DFT results

| formula | case | theory | remark | elastic stiffness C44 [GPa] | elastic stiffness C55 [GPa] | elastic stiffness C66 [GPa] |
|---|---|---|---|---|---|---|
| yttrium-doped Hf₀.₅Zr₀.₅O₂ in the polar Pca2_1 phase, Y on 12.5% of cation sites with compensating V_O on 3.12% of O sites | one Hf₁₄Zr₁₄Y₄O₆₂ quasi-random supercell as a single-domain (111) film, equibiaxial strain of -2%, Voigt axes set with 1 on the long axis and 3 on the polarization vector counted from the fluorite structure | DFT (PBEsol) | not checked against measurements | 71 | 69 | 98 |
| Mg-substituted polar orthorhombic Hf₀.₅Zr₀.₅O₂ with Mg on 3.12% of cation sites, having compensating vacancies on 1.56% and uncompensated vacancies on 3.12% of its O sites | at zero stress, single quasirandom Zr₁₆Hf₁₅MgO₆₁ supercell without domain walls, tensor axes: 1 long axis, 3 along P (P = 0 in fluorite) | hybrid DFT (HSE06) | not checked against measurements | 78 | 70 | 110 |
| o-ZrO₂ (Pca2₁, polar) with 1.56% of O sites vacant and uncompensated | (001) film, ε_biaxial = +2%, Zr₃₂O₆₃ per cell, monodomain, long axis ∥ x_1, P (vs. fluorite) along +x_3 | DFT (r2SCAN) | not checked against measurements | 80 | 63 | 96 |
| polar orthorhombic (Pca21) Hf0.5Zr0.5O2 with Ca on 3.12% of the cation sites and compensating vacancies on 1.56% of the O sites | (001) film at -2% biaxial strain, one quasi-random Zr16Hf15CaO63 cell, single domain, axis 1 the long one and 3 along the polarization as counted from fluorite | r2SCAN+rVV10 | not checked against measurements | 91 | 95 | 137 |